First-principles data

[PW6B95-D3(BJ)//ωB97X-D3(BJ)] oxidative addition reaction W(CO)5 + SiH2Cl2 → WH(SiHCl2)(CO)5 in the gas phase (remark: the same calculation in ωB97M-V missed its lab check on activation energies): ΔH‡ (298 K, singlet path, vs. separated reactants) = -28.8 kJ/mol
[PW6B95-D3(BJ)//ωB97X-D3(BJ)] the gas-phase abstraction InCl3 + SiH3 → InCl2 + SiH3Cl (remark: the same calculation in ωB97M-V missed its lab check on activation energies): ΔH‡ (298 K, doublet path, vs. separated reactants) = -39.1 kJ/mol
[PBE0-D3(BJ)] gas-phase reaction MoO2Cl2 + SiH4 → MoO2HCl + SiH3Cl (remark: not checked against measurements): enthalpy of activation at 298 K (one step, relative to separated reactants) = 97.5 kJ/mol, entropy change from separated reactants to the transition state of one step (298 K, 1 bar) = -136 J/(mol K)
[PBE0-D3(BJ)//ωB97X-D3(BJ)] gas-phase reaction Si(CH3)2(N(CH3)2)2 + SiH(OSiH3)3 → Si(CH3)2(N(CH3)2)(Si(OSiH3)3) + HN(CH3)2, second reactant: a molecular model of a hydride; surface modeled: silica (remark: not checked against measurements): ΔH‡ (298 K, singlet path, vs. separated reactants) = 174.6 kJ/mol
[PBE0-D3(BJ)] the gas-phase reaction La(iPrCp)3 + H2O → La(iPrCp)2(OH) + iPrCpH (remark: not checked against measurements; the saddle lies below the separated products; the barrier from the reactants' complex may be much higher): enthalpy of activation at 298 K (one step, relative to separated reactants) = 27.0 kJ/mol, entropy change from separated reactants to the transition state of one step (298 K, 1 bar) = -148 J/(mol K)
[CCSD(T)//PBE0-D3(BJ)] gas-phase reaction Y(OiPr)3 + NH3 → Y(NH2)(OiPr)2 + iPrOH (remark: not checked against measurements; the saddle lies below the separated products; the reactants first form a complex; the barrier from the reactants' complex may be much higher): enthalpy of activation at 298 K (one step, relative to separated reactants) = -32.5 kJ/mol
[PBE0-D3(BJ)] gas-phase reaction CoBr2 + H2 → CoHBr + HBr (remark: not checked against measurements; the saddle lies below the separated products; oxidative addition wasn't searched): enthalpy of activation at 298 K (one step, relative to separated reactants) = 133.2 kJ/mol, entropy change from separated reactants to the transition state of one step (298 K, 1 bar) = -78 J/(mol K)
[CCSD(T)//PBE0-D3(BJ)] gas-phase reaction Ti(tBu)(OMe)3 → TiH(OMe)3 + Me2C=CH2 (remark: not checked against measurements): single-step barrier height in enthalpy at 298 K = 156.4 kJ/mol
[PBE0-D3(BJ)] gas-phase reaction BiH2(SH) → BiH + H2S (remark: not checked against measurements; the products need a change of spin): single-step barrier height in enthalpy at 298 K = 115.2 kJ/mol, one-step activation entropy at 298 K and 1 bar = -1 J/(mol K)
[ωB97M-V//PBE0-D3(BJ)] gas-phase reaction W(OiPr)6 + H2O → W(OH)(OiPr)5 + iPrOH (remark: not checked against measurements; the barrier from the reactants' complex may be much higher): enthalpy of activation at 298 K (one step, relative to separated reactants) = 84.5 kJ/mol, ΔG‡ (298 K, 1 bar), one step, relative to separated reactants = 136 kJ/mol, ΔG‡ (500 K, 1 bar), one step, relative to separated reactants = 169 kJ/mol, ΔG‡ (700 K, 1 bar), one step, relative to separated reactants = 201 kJ/mol
[r²SCAN-D4//PBE0-D3(BJ)] gas-phase reaction MoI4 + SiH4 → MoHI3 + SiH3I (remark: not checked against measurements; oxidative addition wasn't searched): enthalpy of activation at 298 K (one step, relative to separated reactants) = 91.9 kJ/mol
[r²SCAN+rVV10//PBE0-D3(BJ)] the gas-phase reaction CH3NC(CH3)NCH2 → CH3NCCH2 + CH2NH (remark: the same calculation in ωB97M-V missed its lab check on main-group barriers): activation enthalpy of an individual reaction step at 298 K = 277.9 kJ/mol
[ωB97M-V//PBE0-D3(BJ)] the gas-phase reaction Te(NMe2)2 → TeH(NMe2) + MeN=CH2 (remark: not checked against measurements): single-step barrier height in enthalpy at 298 K = 209.0 kJ/mol, one-step Gibbs energy of the transition state relative to the reactants at 298 K and 1 bar = 206 kJ/mol, one-step Gibbs energy of the transition state relative to the reactants at 500 K and 1 bar = 203 kJ/mol, one-step Gibbs energy of the transition state relative to the reactants at 700 K and 1 bar = 200 kJ/mol
[PW6B95-D3(BJ)//ωB97X-D3(BJ)] oxidative addition reaction RhCl(PF3) + NH3 → RhH(NH2)Cl(PF3) in the gas phase (remark: the same calculation in ωB97M-V missed its lab check on activation energies): ΔH‡ (298 K, singlet path, vs. separated reactants) = 12.3 kJ/mol
[PBE0-D3(BJ)] gas-phase reaction Si(iPr)(OMe)3 → SiH(OMe)3 + propene (remark: not checked against measurements): single-step barrier height in enthalpy at 298 K = 334.5 kJ/mol, one-step activation entropy at 298 K and 1 bar = -22 J/(mol K)
[r²SCAN-D4//PBE0-D3(BJ)] the gas-phase reaction SiHMe3 + HF → SiMe3F + H2 (remark: not checked against measurements; the barrier from the reactants' complex may be much higher): enthalpy of activation at 298 K (one step, relative to separated reactants) = 96.1 kJ/mol
[PW6B95-D3(BJ)//ωB97X-D3(BJ)] gas-phase oxidative addition CoCp(CO) + CH3OH → CoH(CH3O)Cp(CO) (remark: the same calculation in ωB97M-V missed its lab check on activation energies): enthalpy barrier at 298 K with respect to the free reactants on the triplet potential energy surface = 136.3 kJ/mol
[PBE0-D3(BJ)//ωB97X-D3(BJ)] gas-phase insertion WH2Cp2 + SiCl2 → WH(SiHCl2)Cp2 (remark: the same calculation in ωB97M-V missed its lab check on activation energies): ΔH‡ (298 K, singlet path, vs. separated reactants) = 11.0 kJ/mol
[ωB97M(2)//PBE0-D3(BJ)] gas-phase reaction Sc(NEtMe)3 → ScH(NEtMe)2 + MeN=CHMe (remark: not checked against measurements; the saddle lies below the separated products): single-step barrier height in enthalpy at 298 K = 91.0 kJ/mol
[r²SCAN-D4//ωB97X-D3(BJ)] gas-phase formation of Si(CH3)3(NHNH2) and H2 from SiH(CH3)3 and N2H4 by protonolysis (remark: the same calculation in ωB97M-V missed its lab check on activation energies): ΔH‡ (298 K, singlet path, vs. separated reactants) = 148.5 kJ/mol
[r²SCAN-D4//ωB97X-D3(BJ)] gas-phase reaction Si(CH3)3(NHSi(CH3)3) + SiH(OSiH3)3 → SiH(CH3)3 + Si(CH3)3(NHSi(OSiH3)3), second reactant: a molecular model of a hydride; surface modeled: silica (remark: not checked against measurements): ΔH‡ (298 K, singlet path, vs. separated reactants) = 120.7 kJ/mol
[r²SCAN-D4//PBE0-D3(BJ)] gas-phase reaction AlCl2(NiPr2) → AlCl2(NHiPr) + propene (remark: not checked against measurements): single-step barrier height in enthalpy at 298 K = 277.2 kJ/mol
[CCSD(T)//PBE0-D3(BJ)] gas-phase reaction Si(NHMe)(NMe2)3 → SiH(NMe2)3 + HN=CH2 (remark: not checked against measurements): single-step barrier height in enthalpy at 298 K = 331.7 kJ/mol
[PBE0-D3(BJ)] gas-phase reaction MoHCl4 → MoCl3 + HCl (remark: not checked against measurements; the products need a change of spin): single-step barrier height in enthalpy at 298 K = 100.5 kJ/mol, one-step activation entropy at 298 K and 1 bar = 21 J/(mol K)
[ωB97M-V//PBE0-D3(BJ)] gas-phase reaction SiH4 + H2O → SiH3(OH) + H2 (remark: not checked against measurements; the barrier from the reactants' complex may be much higher): enthalpy of activation at 298 K (one step, relative to separated reactants) = 153.6 kJ/mol, ΔG‡ (298 K, 1 bar), one step, relative to separated reactants = 189 kJ/mol, ΔG‡ (500 K, 1 bar), one step, relative to separated reactants = 213 kJ/mol, ΔG‡ (700 K, 1 bar), one step, relative to separated reactants = 237 kJ/mol
[ωB97M(2)//PBE0-D3(BJ)] the gas-phase reaction Si(CH3)3(OCH(CH2N(CH3)2)(CH3)) → CH3N(CH3)CH2CHCH2 + Si(CH3)3(OH) (remark: the same calculation in ωB97M-V missed its lab check on main-group barriers): activation enthalpy of an individual reaction step at 298 K = 262.5 kJ/mol
[PBE0-D3(BJ)] gas-phase reaction Al(acac)I2 → Al(CH3)I2 + CH3C(O)CHCO, acac: acetylacetonate (remark: the same calculation in ωB97M-V missed its lab check on main-group barriers; the saddle lies below the separated products; a bond opens before this saddle, over an unknown barrier): activation enthalpy of an individual reaction step at 298 K = 277.9 kJ/mol, ΔS‡(298 K, 1 bar), single step = 7 J/(mol K)
[ωB97M(2)//PBE0-D3(BJ)] gas-phase reaction Sr(OtBu)2 → Sr(OH)(OtBu) + Me2C=CH2 (remark: not checked against measurements): single-step barrier height in enthalpy at 298 K = 256.9 kJ/mol
[ωB97M-V//PBE0-D3(BJ)] gas-phase reaction SbH2(OtBu) → SbH + tBuOH (remark: not checked against measurements; the products need a change of spin): single-step barrier height in enthalpy at 298 K = 193.4 kJ/mol, one-step Gibbs energy of the transition state relative to the reactants at 298 K and 1 bar = 193 kJ/mol, one-step Gibbs energy of the transition state relative to the reactants at 500 K and 1 bar = 193 kJ/mol, one-step Gibbs energy of the transition state relative to the reactants at 700 K and 1 bar = 193 kJ/mol
[CCSD(T)//PBE0-D3(BJ)] gas-phase reaction BH2(NEt2) → BH + HNEt2 (remark: not checked against measurements; the saddle lies below the separated products): single-step barrier height in enthalpy at 298 K = 433.7 kJ/mol
[PBE0-D3(BJ)//ωB97X-D3(BJ)] gas-phase reaction Hf(MeCp)2(CH3)2 + Si(NH2)4 → Hf(MeCp)2(CH3)(NH2) + Si(CH3)(NH2)3, second reactant: a molecular model of an amino group; surface modeled: silicon nitride (remark: not checked against measurements; another of the model's groups binds in the highest saddle, which may lie too low; part of the path wasn't followed, so the barrier may be higher): ΔH‡ (298 K, singlet path, vs. separated reactants) = 88.5 kJ/mol
[ωB97M-V//PBE0-D3(BJ)] gas-phase reaction In(OtBu)3 + NH3 → In(NH2)(OtBu)2 + tBuOH (remark: not checked against measurements; the saddle lies below the separated products; the reactants first form a complex; the barrier from the reactants' complex may be much higher): enthalpy of activation at 298 K (one step, relative to separated reactants) = -38.7 kJ/mol, ΔG‡ (298 K, 1 bar), one step, relative to separated reactants = 6 kJ/mol, ΔG‡ (500 K, 1 bar), one step, relative to separated reactants = 36 kJ/mol, ΔG‡ (700 K, 1 bar), one step, relative to separated reactants = 66 kJ/mol